DFT results

1. conversion of HF + Hf(NH₂)₃(NHHf(NH₂)₃) to HfF(NH₂)₃ + Hf(NH₂)₄ in water, undissociated solutes at 1 mol L⁻¹ in pure water, no explicit solvent molecules: r2SCAN-D4/SMD//B3LYP-D4 (remark: checked against only a few measurements; the continuum hydrates HF too weakly) reaction Gibbs energy Δ_rG at 25 °C -119.0 kJ mol⁻¹